| formula | system | method | remark | result |
|---|---|---|---|---|
| baddeleyite-type HfO2 | Ba(Hf)–Cu(i) center, minimum-energy configuration at every charge state | HSE06 | the supercell may bias an open shell's anisotropy; not checked against measurements | ε(0/-1) − E_VBM at ΔV/V = -1.5% (hydrostatic) 2.816 eV; ε(0/-1) − E_VBM at ΔV/V = +1.5% (hydrostatic) 2.926 eV; (0/-1) charge transition level above the VBM at +2% biaxial strain in the (001) plane 2.842 eV; (0/-1) charge transition level above the VBM at -1% strain under uniaxial stress along [100] 2.821 eV; (0/-1) charge transition level above the VBM at +1% strain under uniaxial stress along [100] 2.922 eV |
| the reaction CH3CH2I* → C2H5* + I* on Rh(111) precovered with 1.9 (MeCp) per nm² | 1.57 nm² cell | harmonic transition-state theory on rev-vdW-DF2 | this method missed its lab check on clean surfaces' barriers | log10 kf(200 °C) in s⁻¹ 9.7; log10 kf(300 °C) in s⁻¹ 10.3; log10 kf(400 °C) in s⁻¹ 10.7; log10 of the reverse rate coefficient in s⁻¹ per surface site at 300 °C, for unit coverages of the reacting species -1.1 |
| α-cristobalite SiO2(101) with single silanols (one OH per surface Si) at 4.9 per nm² | reaction O-ZnMe* + O3 → O-Zn(OOOMe)* (oxidant's insertion; following O-H* + ZnMe2 → O-ZnMe* + CH4; the grafted Zn is bonded to one O of the surface), 1.63 nm² simulation cell | RPBE//r²SCAN+rVV10 | not checked against measurements; a spin crossing wasn't calculated; one determinant describes ozone poorly | apparent activation energy (TS relative to the separated reactants) 0.19 eV; ΔE‡_rev 1.81 eV |
| step SiCl4* → SiCl3* + Cl* on Cl-precovered CoSi(100) (Co/Si termination, 6.8 Cl nm⁻²) | periodic surface cell of 1.17 square nanometres | harmonic transition-state theory on rev-vdW-DF2 | this method missed its lab check on clean surfaces' barriers; the surface itself rearranges; the layer rearranges into a higher form than its reference, and a lower one may exist; DFT didn't follow the whole path; may be too fast, as any rise to the separated fragments isn't counted | log10 kf(200 °C) in s⁻¹ -7.7; log10 kf(300 °C) in s⁻¹ -4.3; log10 kf(400 °C) in s⁻¹ -2.0; log₁₀ of the reaction probability per gas-surface collision at 300 °C, without blocking by the layer -17.3 |
| p(2×2)-reconstructed Si(100) (initially bare, buckled dimers) after an uptake of 13.5 F atoms nm⁻² | one impact of a neutral 75 eV Ar atom, 0° incidence, aimed 0.1 Å from the midpoint of the widest opening between the uppermost atoms, line of flight 1.44 Å from a F atom lying 0.5 Å beneath the top and 0.89 Å from a Si atom lying 3.5 Å beneath the top, T_slab = 0 K, depths below the topmost host atom (negative above) | r²SCAN molecular dynamics | one trajectory, not a mean | projectile nearest-neighbour distance after 0.7 fs 3.25 Å; projectile nearest-neighbour distance after 4.1 fs 2.89 Å; projectile nearest-neighbour distance after 7.5 fs 2.65 Å; projectile nearest-neighbour distance after 10.9 fs 2.14 Å; projectile nearest-neighbour distance after 14.4 fs 1.76 Å; projectile nearest-neighbour distance after 17.9 fs 1.66 Å |
| (2×1)-reconstructed Si0.5Ge0.5(100) with each dimer atom capped by a single H | Ti atom (in Cl3Ti; bonded to 3 Cl, and to Si of the surface) of the adsorbed product of the step Si-H* + TiCl4 → Si-TiCl3* + HCl, surface coverage 0.82 nm⁻² | PBEsol ΔSCF on r²SCAN+rVV10 geometries | its lab check passed, but had no case like this; one random arrangement of the alloy; its calibration, in a metal, may not carry over; the product may have lower forms; less sure, as electrons probably drifted into a level that the hole pulls down; less sure for a transition metal in a compound | Ti 2p3/2 core ionization energy (relative to the vacuum level of the surface with no adsorbate, calibrated using one experimental peak) 460.58 eV |
| a shorted capacitor of monoclinic (P21/c) Hf0.5Zr0.5O2 (001) between O-ended RuO2(100) electrodes | 8 cation planes thick, ordered alloy, clamped to the polar phase's lattice, twofold axis a along the polar phase's long axis, rutile RuO2 strained to fit the film, abrupt single-domain model | TASK on r²SCAN+rVV10 geometries | the same calculation in HSE06 missed its lab check | average electron Schottky barrier of the top and bottom interfaces 3.35 eV; EF − E_VBM (mean of both interfaces) 1.79 eV |
| antiferrodistortive SrTiO3 | Co(Ti), charge -1, spin 2, about C1 symmetry, nucleus: Ti with 6 O at 1.87 to 2.06 Å, 3.88 Å from the atom with the most spin | HSE06 | hardly checked against measurements for such a metal; the ground state is unsure; some of the distortion may be the host's own | ⁴⁷Ti principal hyperfine coupling constant (smallest in magnitude) -1.29 MHz; ⁴⁷Ti hyperfine matrix eigenvalue with the second-largest absolute value -1.30 MHz; principal titanium-47 hyperfine parameter of greatest magnitude -2.06 MHz; core contribution to A_iso(⁴⁷Ti) 0.16 MHz |